Simulation summary

Task: estimate the r2SCAN on HSE06 geometries result for the Al–N complex (AlGe–NGe) in diamond-cubic germanium (#227) (at the measured lattice, charge -1, spin 1/2, about Cs symmetry, nucleus: Ge with 4 Ge at 2.44 to 2.45 Å, 2.45 Å from the atom with the most spin, mean of 2 alike) (remark: this charge is never the stable one).
Answer: net spin on the atom (in its Voronoi cell) 0.042 electrons

Q: What does PBEsol on rescaled r2SCAN geometries give for an isolated [100] nanowire with a diameter of 1.02 nm, made of titanium trialuminide (Al3Ti) (#139) (D0_22, 20-atom repeat unit (Al15Ti5), T = 300 K, axial transport) (remark: not checked against measurements; functionals differ widely on its moments)?
A: The ballistic conductance (Fermi level shifted by -0.2 eV) is 5.24 G₀, the ballistic conductance (Fermi level shifted by -0.1 eV) is 5.55 G₀, the ballistic conductance (Fermi level shifted by +0.1 eV) is 4.84 G₀ and the ballistic conductance (Fermi level shifted by +0.2 eV) is 4.13 G₀.

Task: estimate the PBEsol on r2SCAN geometries result for interstitial Rh in amorphous Zr2Al2O7 (charge 0 e, most stable site in each amorphous cell, cell-averaged) (remark: not checked against measurements; a learned potential made the glass).
Answer: solution energy (against bulk Rh) 3.13 eV and solution energy (against a free Rh atom) -3.54 eV

Task: estimate the LAK on r2SCAN geometries result for an O atom (bonded to 2 In and 1 Ga; 3.54 Å from the defect) at interstitial H (charge -1; as a hydroxyl; nearest metals In at 2.6 Å, In at 2.6 Å, In at 2.7 Å, In at 2.8 Å and In at 3.1 Å) in In-Ga-Zn oxide (amorphous, 10:1:1 metal atomic ratio) (remark: such values missed their lab check; a learned potential made the glass; it may ionize in a larger cell; metals trap two of the electrons, and in HSE06 such forms are almost never as stable as charge +1).
Answer: quadrupole coupling C_Q of ¹⁷O 3.06 MHz

Q: What does HSE06 hybrid DFT give for C on O's site with added F near the interface of amorphous Al2O3 on amorphous InGaZnO4 (6.3 Å into the amorphous InGaZnO4 from interface 2) (remark: one site in one model; shallow levels aren't counted; includes a wider rearrangement of the stack; its depth differs with its charge)?
A: The stable charge with the Fermi level at the VBM of amorphous InGaZnO4 is 5 e.

Task: estimate the r2SCAN+rVV10 result for an isolated N2 molecule on unsupported graphene perforated by a one-ring, six-atom pore (remark: r2SCAN+rVV10 missed its lab check on the few such cases measured; one such state, which may not be the lowest).
Answer: energy relative to the free gas (chemisorbed) -3.31 eV

Task: estimate the ωB97M-V/SMD//B3LYP-D4 result for the third intermediate in the aqueous cleavage of the Si-N bond of Si(NH2)F2-N(SiH3)2 (a cluster model of silicon nitride) by HF with H3PO4 (3 further explicit waters, etchant at 1 mol/L, its parts already together, associative path; at this point: adduct).
Answer: Si-N Wiberg bond order (bond to the leaving group) 0.45, intrinsic atomic orbital charge on the central Si 1.91 e, intrinsic atomic orbital charge on the leaving N -1.08 e and Si-O Wiberg bond order (new bond) 0.57

Q: What does r2SCAN on r2SCAN+rVV10 geometries give for intact adsorbed hexafluorobutadiene on uncovered, distorted (100) face of TaN in its cubic phase (coverage = 0.65/nm2) (remark: the thin slab distorts; the surface is metastable, as it has a lower form; at best metastable, as a reacted form is lower)?
A: The work function with the adsorbate is 4.04 eV.

Task: estimate the r2SCAN + Landauer transport result for F at the Σ11 (113)[1-10] symmetric tilt grain boundary in fcc Al (substituted for Al, areal solute concentration 2.52 atoms/nm²) (remark: this method missed its lab check on pure metals' clean boundaries; may not be converged).
Answer: specific resistance added to the clean boundary's 0.138 fΩ m², specific resistance 0.484 fΩ m², mean electron reflection probability 41.1 % and Landauer conductance per area 0.8477 ×10¹⁵ S/m²

Q: What does r2SCAN+rVV10//rev-vdW-DF2 give for the bond scission of adsorbed SiF3 that gives SiF2* and F* on rhodium (100) (remark: not checked against measurements)?
A: The reaction energy (each species adsorbed separately) is 0.65 eV.

Q: What does DFT-LDA give for nitrogen-doped Hf0.5Zr0.5O2, monoclinic P21/c polymorph, 3.12% anion-site substitution, 1.56% of O sites vacant as compensation (in-plane lattice fixed to the polar phase's (111) plane at +2% biaxial strain, most stable orientation of this phase, one Hf16Zr16O61N2 special quasirandom structure) (remark: not checked against measurements)?
A: The mean static permittivity (at fixed strain) is 19.5, the static permittivity normal to the film (at fixed strain, with its long axis at about 55° to the film's normal, its twofold axis at about 55° to the film's normal and the normal within its obtuse angle) is 20.2, the mean optical permittivity is 5.38, the lowest principal static permittivity (at fixed strain) is 16.8, the middle principal static permittivity (at fixed strain) is 20.6 and the highest principal static permittivity (at fixed strain) is 21.2.

Q: What does r2SCAN meta-GGA give for an O atom (neighbours Ga at 1.86 Å (which has 3 O), Zn at 1.94 Å (4 O), In at 2.05 Å (6 O); 3.19 Å from the defect) at an O vacancy holding one H (charge -1; as H on metal; the missing O was bonded to 1 Ga and 2 Zn; nearest metals Zn at 1.4 Å, Ga at 1.8 Å, Zn at 2.0 Å, Zn at 3.4 Å and In at 3.6 Å) in In-Ga-Zn oxide (amorphous, 1:1:4 metal atomic ratio) (remark: such values missed their lab check; a learned potential made the glass; it may ionize in a larger cell; metals trap two of the electrons, and in HSE06 such forms are almost never as stable as charge +1)?
A: The quadrupole coupling C_Q of ¹⁷O is 4.96 MHz and the field-gradient asymmetry η is 0.85.

Q: What does optB88-vdW//rev-vdW-DF2 give for the reaction Ir(cod)* → Ir(cyclo[CH2CH2CHCHCH2CHCHCH])* + H* on Ir(100) (cod: 1,5-cyclooctadiene) (remark: this method puts whole depositions too far uphill)?
A: The reaction energy (each species adsorbed separately) is 0.00 eV.

Q: What does RPBE give for Ti in place of Al at the RuAl(110) / TaN(0001) (WC-type, Ta-terminated) coincidence interface (1 solute per 1.51 nm², 6:10 surface unit cell match, twist angle 24.7°, TaN strain 1.6% and -0.5%) (remark: the same calculation in r2SCAN missed its lab check; an idealized interface, with no sites tried inside the TaN; the conductor would break within itself first)?
A: The Rice-Wang change in the work of separation per solute atom (negative if embrittling) (solute on the RuAl fracture surface) is -0.05 eV.

Q: What does HSE06 hybrid DFT give for C on Al's site in α-Al2O3 (R-3c) (charge -1)?
A: The on-site force constant of C (softest direction) is 10.2 eV/Å², the on-site force constant of C (intermediate direction) is 13.1 eV/Å² and the on-site force constant of C (stiffest direction) is 52.1 eV/Å².

Q: What does PW6B95-D3(BJ)//ωB97X-D3(BJ) give for the pre-reactive complex in the gas-phase insertion reaction of WBr5 with SiF2 to give W(SiBrF2)Br4 (multiplicity: doublet) (remark: not checked against measurements; strong spin-orbit coupling is left out)?
A: The enthalpy at 298 K relative to the separated reactants is -35.0 kJ/mol.